Computed values

Crystal, Space group, Functional, Plasma frequency ωp [eV], Root mean square (RMS) electron velocity on the Fermi surface [×10⁵ m/s], Bulk resistivity × electron mean free path [×10⁻¹⁶ Ω m²], "ħω_p,min [eV]", Largest principal plasma frequency [eV], Product of resistivity and electron mean free path along the most favourable axis [×10⁻¹⁶ Ω m²]
tetragonal calcium plutonium telluride Ca₃PuTe₄, P4/mmm, r²SCAN+rVV10, 0.94, 2.36, 138, 0.31, 1.13, 95.2